Crystal & Symmetry & Theory & Result \\
\hline
triclinic CuFe2V3O12 & P-1, #2 & r2SCAN+U & elastic constant (C24) 9.3 GPa; elastic constant (C25) 2.2 GPa; elastic constant (C26) -4.8 GPa; elastic constant (C34) 4.9 GPa; elastic constant (C35) 3.8 GPa; elastic constant (C36) -4.0 GPa \\
monoclinic YSc2HfP4 & P2/m, #10 & DFT-r2SCAN & elastic constant (C44) 92.0 GPa; elastic constant (C55) 91.6 GPa; elastic constant (C66) 76.5 GPa; elastic constant (C15) -22.2 GPa; elastic constant (C25) 22.1 GPa; elastic constant (C35) -1.0 GPa \\
triclinic CaRuO4 & P-1, #2 & DFT-r2SCAN & elastic constant (C44) 34.5 GPa; elastic constant (C55) 41.2 GPa; elastic constant (C66) 49.5 GPa; elastic constant (C14) 2.7 GPa; elastic constant (C15) -15.4 GPa; elastic constant (C16) -9.4 GPa \\
trigonal Pd2ZnIn2 & P-3m1, #164 & DFT-r2SCAN & elastic constant (C11) 154 GPa; elastic constant (C12) 93.0 GPa; elastic constant (C13) 79.9 GPa; elastic constant (C33) 198 GPa; elastic constant (C44) 50.0 GPa; elastic constant (C14) -7.9 GPa \\
tetragonal NiRh4Ga5 & P4/mmm, #123 & DFT-r2SCAN & elastic constant (C11) 270 GPa; elastic constant (C12) 153 GPa; elastic constant (C13) 184 GPa; elastic constant (C33) 247 GPa; elastic constant (C44) 83.6 GPa; elastic constant (C66) 84.6 GPa \\
triclinic MgV5O12 & P1, #1 & r2SCAN+U & elastic constant (C24) 4.0 GPa; elastic constant (C25) -5.1 GPa; elastic constant (C26) 8.8 GPa; elastic constant (C34) 3.5 GPa; elastic constant (C35) 12.5 GPa; elastic constant (C36) -3.9 GPa \\
triclinic C12H8Hg2I4N6 & P-1, #2 & r2SCAN+rVV10 & elastic constant (C11) 19.0 GPa; elastic constant (C12) 6.9 GPa; elastic constant (C13) 10.2 GPa; elastic constant (C22) 27.5 GPa; elastic constant (C23) 4.2 GPa; elastic constant (C33) 18.4 GPa \\
orthorhombic La3GeS2 & Immm, #71 & r2SCAN+rVV10 & elastic constant (C11) 133 GPa; elastic constant (C12) 23.4 GPa; elastic constant (C13) 71.7 GPa; elastic constant (C22) 180 GPa; elastic constant (C23) 21.2 GPa; elastic constant (C33) 126 GPa \\
orthorhombic La2NiSb & Pnma, #62 & r2SCAN+rVV10 & elastic constant (C11) 104 GPa; elastic constant (C12) 44.8 GPa; elastic constant (C13) 40.1 GPa; elastic constant (C22) 97.8 GPa; elastic constant (C23) 39.4 GPa; elastic constant (C33) 78.8 GPa \\
triclinic GdNb2O6 & P-1, #2 & DFT-r2SCAN & elastic constant (C44) 60.3 GPa; elastic constant (C55) 51.3 GPa; elastic constant (C66) 78.1 GPa; elastic constant (C14) 3.1 GPa; elastic constant (C15) -14.4 GPa; elastic constant (C16) 18.8 GPa \\
orthorhombic rhodium trifluoride (RhF3) & Pnma, #62 & DFT-r2SCAN & elastic constant (C11) 119 GPa; elastic constant (C12) 10.8 GPa; elastic constant (C13) 73.6 GPa; elastic constant (C22) 204 GPa; elastic constant (C23) 7.4 GPa; elastic constant (C33) 95.9 GPa \\
rhombohedral BaNb2O3(PO4)2 & R-3m, #166 & DFT-r2SCAN & elastic constant (C11) 205 GPa; elastic constant (C12) 76.0 GPa; elastic constant (C13) 43.0 GPa; elastic constant (C33) 101 GPa; elastic constant (C44) 49.4 GPa; elastic constant (C14) 16.6 GPa \\
orthorhombic Y3NbO7 & C222_1, #20 & DFT-r2SCAN & elastic constant (C11) 182 GPa; elastic constant (C12) 75.9 GPa; elastic constant (C13) 107 GPa; elastic constant (C22) 292 GPa; elastic constant (C23) 110 GPa; elastic constant (C33) 307 GPa \\
orthorhombic Ca2Ni2O5 & Pbam, #55 & r2SCAN+U & elastic constant (C11) 171 GPa; elastic constant (C12) 103 GPa; elastic constant (C13) 85.7 GPa; elastic constant (C22) 146 GPa; elastic constant (C23) 97.9 GPa; elastic constant (C33) 224 GPa \\
orthorhombic K2CdAu4S4 & Ibam, #72 & DFT-r2SCAN & elastic constant (C44) 9.2 GPa; elastic constant (C55) 8.7 GPa; elastic constant (C66) 10.1 GPa \\
Sr2YNi2GaO7 & Ima2 & r2SCAN+U & elastic constant (C44) 52.4 GPa; elastic constant (C55) 37.1 GPa; elastic constant (C66) 40.1 GPa \\
orthorhombic LiSrGe2 & Pnma, #62 & DFT-r2SCAN & elastic constant (C44) 25.4 GPa; elastic constant (C55) 23.6 GPa; elastic constant (C66) 39.7 GPa \\
monoclinic (ClO2)SbF6 & P2/c, #13 & r2SCAN+rVV10 & elastic constant (C11) 62.2 GPa; elastic constant (C12) 15.3 GPa; elastic constant (C13) 6.0 GPa; elastic constant (C22) 43.9 GPa; elastic constant (C23) 11.9 GPa; elastic constant (C33) 24.8 GPa \\
(N2H6)(HPO3F)2 & C2/c & r2SCAN+rVV10 & elastic constant (C11) 47.4 GPa; elastic constant (C12) 15.6 GPa; elastic constant (C13) 14.8 GPa; elastic constant (C22) 66.5 GPa; elastic constant (C23) 35.2 GPa; elastic constant (C33) 51.4 GPa \\
monoclinic CaCF & C2/m, #12 & DFT-r2SCAN & elastic constant (C11) 116 GPa; elastic constant (C12) 43.2 GPa; elastic constant (C13) 58.1 GPa; elastic constant (C22) 113 GPa; elastic constant (C23) 39.4 GPa; elastic constant (C33) 108 GPa \\
orthorhombic BaEr2ZnO5 & Pnma, #62 & DFT-r2SCAN & elastic constant (C11) 260 GPa; elastic constant (C12) 75.4 GPa; elastic constant (C13) 106 GPa; elastic constant (C22) 320 GPa; elastic constant (C23) 73.1 GPa; elastic constant (C33) 228 GPa \\
Ca2RuGa2 & Immm & DFT-r2SCAN & elastic constant (C44) 31.3 GPa; elastic constant (C55) 7.5 GPa; elastic constant (C66) 73.3 GPa \\
triclinic MgRu2O8 & P1, #1 & r2SCAN+rVV10 & elastic constant (C24) 3.6 GPa; elastic constant (C25) -1.8 GPa; elastic constant (C26) 5.3 GPa; elastic constant (C34) -5.1 GPa; elastic constant (C35) -7.2 GPa; elastic constant (C36) 4.3 GPa \\
Sc2PdGe2 & P4/mbm & DFT-r2SCAN & elastic constant (C11) 178 GPa; elastic constant (C12) 83.1 GPa; elastic constant (C13) 81.5 GPa; elastic constant (C33) 178 GPa; elastic constant (C44) 77.7 GPa; elastic constant (C66) 72.6 GPa \\
monoclinic LaSb3S6 & P2_1/m, #11 & r2SCAN+rVV10 & elastic constant (C11) 48.2 GPa; elastic constant (C12) 25.8 GPa; elastic constant (C13) 19.1 GPa; elastic constant (C22) 95.0 GPa; elastic constant (C23) 22.9 GPa; elastic constant (C33) 44.2 GPa \\
monoclinic Bi2PdF8 & C2/m, #12 & r2SCAN+rVV10 & elastic constant (C11) 149 GPa; elastic constant (C12) 73.1 GPa; elastic constant (C13) 57.8 GPa; elastic constant (C22) 211 GPa; elastic constant (C23) 78.2 GPa; elastic constant (C33) 71.3 GPa \\
BaV2As2 & I4/mmm & DFT-r2SCAN & elastic constant (C11) 99.8 GPa; elastic constant (C12) 33.7 GPa; elastic constant (C13) 45.5 GPa; elastic constant (C33) 107 GPa; elastic constant (C44) 39.5 GPa; elastic constant (C66) 42.4 GPa \\
monoclinic NiRu3As4 & Pm, #6 & DFT-r2SCAN & elastic constant (C46) -4.1 GPa \\
RbAu3S2 & P-3m1 & r2SCAN+rVV10 & elastic constant (C11) 30.7 GPa; elastic constant (C12) 18.9 GPa; elastic constant (C13) 15.0 GPa; elastic constant (C33) 23.8 GPa; elastic constant (C44) 10.9 GPa; elastic constant (C14) -2.3 GPa \\
triclinic In3ZrF7 & P1, #1 & r2SCAN+rVV10 & elastic constant (C44) 16.1 GPa; elastic constant (C55) 18.1 GPa; elastic constant (C66) 16.4 GPa; elastic constant (C14) 4.4 GPa; elastic constant (C15) 1.5 GPa; elastic constant (C16) -4.3 GPa \\
monoclinic La6BiSe5 & C2/m, #12 & r2SCAN+rVV10 & elastic constant (C44) 58.7 GPa; elastic constant (C55) 58.4 GPa; elastic constant (C66) 38.8 GPa; elastic constant (C15) -27.7 GPa; elastic constant (C25) 27.7 GPa; elastic constant (C35) 0.2 GPa \\
B2 PdCu & - & DFT-r2SCAN & elastic constant (C11) 196 GPa; elastic constant (C12) 163 GPa; elastic constant (C44) 100 GPa \\